First-principles data

- NbTa₂Hf₂C₅ (R3̄m): optB88-vdW (remark: doubtful: it includes the strain energy of another functional's geometry) formation energy from the elements -0.86 eV atom⁻¹